crystal  system  method  remark  result
amorphous Ga-Zn oxide (Ga:Zn = 1:2)  O atom (bonded to 1 Ga and 2 Zn; to 1 Ga and 3 Zn without the defect; 2.91 Å from the defect) at an O vacancy (charge +2; the missing O was bonded to 1 Ga and 3 Zn; nearest metals Zn at 2.1 Å, Zn at 2.3 Å, Zn at 2.5 Å, Ga at 3.1 Å and Zn at 3.3 Å)  HSE06 on r2SCAN geometries  such values missed their lab check; a learned potential made the glass; includes a lasting rearrangement of the glass  ¹⁷O quadrupolar coupling constant C_Q 4.35 MHz
an O vacancy near the interface of SiO2 on Si(001) (model 3)  0.9 Å into the Si from interface 1, total charge 0, reaction: Si-Si + H2O → Si-OH + H-Si  HISS  one path at one site in one model; the bonds that change differ from those named; the reactants have a lower arrangement; not checked against measurements  energy barrier from the initial state to the transition state 0.30 eV; ΔE = E_final − E_initial -1.31 eV
the aqueous conversion of [Zr(C4H4O5)(H2O)5]²⁺ (distorted capped trigonal prismatic, singlet, ligand bound by 1 alcohol O and 1 carboxyl O, protonated at carboxyl O) to [Zr(C4H5O5)(OH)(H2O)4]²⁺ (pentagonal bipyramidal, singlet, ligand bound by 1 alcohol OH and 1 carboxyl O, protonated at carboxyl O and coordinated alcohol O)  balanced by liquid water; ligand, in any protonation state: L-malate  ωB97M-V/SMD//B3LYP-D4 with no outer waters  not checked against measurements  standard Gibbs free energy change at 25 °C 2.3 kJ/mol
1.4×10²¹ cm⁻³ Zn-doped GaAlAs2 (P-4m2 host, Ga-site dopant fraction 12.5%)  ordered alloy, neutral dopants in a periodic supercell, undoped r2SCAN lattice parameters, without SOC  LAK on r2SCAN geometries  not checked against measurements  Fermi level depth below the valence band maximum (undoped host, rigid-band approximation, same hole concentration) 0.285 eV; D(E_F) for rigid bands of the pure host at matched hole density 7.7e+21 per eV per cm³